First-principles data

monoclinic MnFe5 [C2/m, No. 12]
functional: MEAM (force field)
G_H: 83.19 GPa
modulus of elasticity (Hill average): 213.0 GPa

rhombohedral Y2GaN3 [R3, No. 146]
functional: PET-OMat-S+D3(BJ) (machine-learned potential)
G_H: 38.82 GPa
modulus of elasticity (Hill average): 105.5 GPa
elastic constant C11: 178.0 GPa
elastic constant C12: 126.8 GPa
elastic constant C13: 97.58 GPa
elastic constant C33: 144.4 GPa

orthorhombic Y2Sc3N5 [Immm, No. 71]
functional: PBEsol
G_H: 141.9 GPa
modulus of elasticity (Hill average): 341.1 GPa

hexagonal Mg5Cd [P-62m, No. 189]
functional: PET-MAD-S 1.6 (machine-learned potential)
G_H: 20.65 GPa
modulus of elasticity (Hill average): 53.00 GPa
highest phonon frequency at q = 0 for the cell used in the calculation: 260.4 1/cm
mixing enthalpy (reference states: Cd and Mg, both in space group P63/mmc): -42.36 meV atom⁻¹
ν (Hill average): 0.283
longitudinal sound velocity v_l (polycrystalline): 4.804 km/s

cubic ordered Al0.75Ga0.25As [P-43m, No. 215]
functional: PBE
G_H: 40.02 GPa
modulus of elasticity (Hill average): 99.83 GPa
mixing enthalpy with respect to F-43m AlAs and F-43m GaAs: 2.526 meV atom⁻¹
ν (Hill average): 0.247
Vickers hardness (empirical model): 6.042 GPa
longitudinal sound velocity v_l (polycrystalline): 5.486 km/s

monoclinic ordered Al0.4In0.4Ga0.2P0.6As0.4 [Pm, No. 6]
functional: MACE-MPA-0 (machine-learned potential)
G_H: 32.65 GPa
modulus of elasticity (Hill average): 85.35 GPa
highest phonon frequency at q = 0 for the cell used in the calculation: 410.5 1/cm
mixing enthalpy with respect to R3m In4GaP3As2 and R3m Al4GaP3As2: 8.235 meV atom⁻¹
ν (Hill average): 0.307
Vickers hardness (empirical model): 4.930 GPa

monoclinic RuCoIrNiSi8 [P2/m, No. 10]
functional: PET-OMat-S (machine-learned potential)
G_H: 37.94 GPa
modulus of elasticity (Hill average): 105.5 GPa
highest phonon frequency at q = 0 for the cell used in the calculation: 376.2 1/cm
ν (Hill average): 0.390
longitudinal sound velocity v_l (polycrystalline): 5.854 km/s
transverse sound velocity v_t of the polycrystalline aggregate: 2.482 km/s

trigonal CdHgZnS3 [P3m1, No. 156]
functional: PET-MAD-S 1.6 (machine-learned potential)
G_H: 18.04 GPa
modulus of elasticity (Hill average): 49.24 GPa
elastic constant C11: 85.79 GPa
elastic constant C12: 47.18 GPa
elastic constant C13: 43.64 GPa
elastic constant C33: 109.7 GPa

monoclinic ordered AlP0.25Sb0.25As0.5 [Pm, No. 6]
functional: PET-OMAD-S (machine-learned potential)
G_H: 34.54 GPa
modulus of elasticity (Hill average): 88.13 GPa
highest phonon frequency at q = 0 for the cell used in the calculation: 396.1 1/cm
mixing enthalpy with respect to Pmm2 Al4PAs3 and Pmm2 Al4PSb3: 13.17 meV atom⁻¹
ν (Hill average): 0.276
Vickers hardness (empirical model): 5.216 GPa

orthorhombic Ag12AlSiSb2 [Fmm2, No. 42]
functional: PET-MAD-S 1.6 (machine-learned potential)
G_H: 20.95 GPa
modulus of elasticity (Hill average): 58.29 GPa
highest phonon frequency at q = 0 for the cell used in the calculation: 206.8 1/cm
mixing enthalpy with respect to Pmm2 Ag6SiSb and Pmm2 Ag6AlSb: -0.796 meV atom⁻¹

cubic NbW7C8 [Fm-3m, No. 225]
functional: PET-OMat-S (machine-learned potential)
G_H: 181.3 GPa
modulus of elasticity (Hill average): 468.9 GPa
elastic constant C11: 728.3 GPa
elastic constant C12: 203.0 GPa
elastic constant C44: 140.9 GPa
highest phonon frequency at q = 0 for the cell used in the calculation: 714.6 1/cm

triclinic ordered Cd0.6Zn0.4S0.6Te0.2Se0.2 [P1, No. 1]
functional: Stillinger-Weber (force field)
G_H: 32.70 GPa
modulus of elasticity (Hill average): 84.27 GPa
highest phonon frequency at q = 0 for the cell used in the calculation: 435.7 1/cm
mixing enthalpy with respect to Cm Cd3Zn2S3Se2 and Cm Cd3Zn2S3Te2: 5.557 meV atom⁻¹
ν (Hill average): 0.288
longitudinal sound velocity v_l (polycrystalline): 4.626 km/s

tetragonal FeCu4Al5 [P4/mmm, No. 123]
functional: PET-OMat-S (machine-learned potential)
G_H: 43.35 GPa
modulus of elasticity (Hill average): 116.8 GPa
elastic constant C11: 168.4 GPa
elastic constant C12: 112.9 GPa
elastic constant C13: 117.4 GPa
elastic constant C33: 131.1 GPa

trigonal Si3Ge2Sn [P3m1, No. 156]
functional: WC
remark: doubtful
G_H: 42.50 GPa
modulus of elasticity (Hill average): 106.4 GPa
elastic constant C11: 129.7 GPa
elastic constant C12: 51.24 GPa
elastic constant C13: 32.77 GPa
elastic constant C33: 150.8 GPa

InGaBi2 [P3m1]
functional: PET-OMAD-S (machine-learned potential)
G_H: 14.47 GPa
modulus of elasticity (Hill average): 38.31 GPa
elastic constant C11: 55.25 GPa
elastic constant C12: 30.00 GPa
elastic constant C13: 21.16 GPa
elastic constant C33: 71.62 GPa

tetragonal ordered Mg0.5Zn0.5SnO2 [P4/mmm, No. 123]
functional: MACE-MPA-0 (machine-learned potential)
G_H: 14.80 GPa
modulus of elasticity (Hill average): 42.33 GPa
highest phonon frequency at q = 0 for the cell used in the calculation: 224.8 1/cm

InGaS3 [R3c]
functional: r2SCAN
G_H: 26.21 GPa
modulus of elasticity (Hill average): 71.43 GPa
elastic constant C11: 142.3 GPa
elastic constant C12: 83.01 GPa
elastic constant C13: 50.44 GPa
elastic constant C33: 133.3 GPa

monoclinic ordered Al0.5In0.25Ga0.25N [Pm, No. 6]
functional: PBE
G_H: 92.54 GPa
modulus of elasticity (Hill average): 234.2 GPa
mixing enthalpy with respect to Pm In3GaN4 and Pm Al3GaN4: 35.97 meV atom⁻¹
ν (Hill average): 0.265
Vickers hardness (empirical model): 13.97 GPa
longitudinal sound velocity v_l (polycrystalline): 7.589 km/s

cubic MoCoSi [F-43m, No. 216]
functional: PET-OMat-S (machine-learned potential)
G_H: 66.28 GPa
modulus of elasticity (Hill average): 176.8 GPa
elastic constant C11: 268.3 GPa
elastic constant C12: 131.3 GPa
elastic constant C44: 64.82 GPa

tetragonal ordered In0.5Al0.375Ga0.125Sb [I-4m2, No. 119]
functional: PET-MAD-S 1.6+D3(BJ) (machine-learned potential)
G_H: 22.78 GPa
modulus of elasticity (Hill average): 58.89 GPa
highest phonon frequency at q = 0 for the cell used in the calculation: 309.3 1/cm
mixing enthalpy with respect to P-4m2 InAlSb2 and P-4m2 InGaSb2: 0.810 meV atom⁻¹
ν (Hill average): 0.293
Vickers hardness (empirical model): 3.440 GPa

Ti2TaMo3 [Cmmm]
functional: PET-OMAD-S (machine-learned potential)
G_H: 47.56 GPa
modulus of elasticity (Hill average): 131.4 GPa

Cd2Zn3S3Se2 [R3m]
functional: PET-OMat-S (machine-learned potential)
G_H: 22.96 GPa
modulus of elasticity (Hill average): 60.51 GPa
elastic constant C11: 84.66 GPa
elastic constant C12: 40.73 GPa
elastic constant C13: 34.90 GPa
elastic constant C33: 108.9 GPa

Zn5CdS2Se4 [R3]
functional: MACE-MPA-0 (machine-learned potential)
G_H: 24.11 GPa
modulus of elasticity (Hill average): 63.27 GPa
elastic constant C11: 90.21 GPa
elastic constant C12: 44.03 GPa
elastic constant C13: 33.11 GPa
elastic constant C33: 104.9 GPa

orthorhombic Mn3Fe2RuAs3 [Amm2, No. 38]
functional: SevenNet-l3i5 (machine-learned potential)
G_H: 60.16 GPa
modulus of elasticity (Hill average): 161.4 GPa
highest phonon frequency at q = 0 for the cell used in the calculation: 318.4 1/cm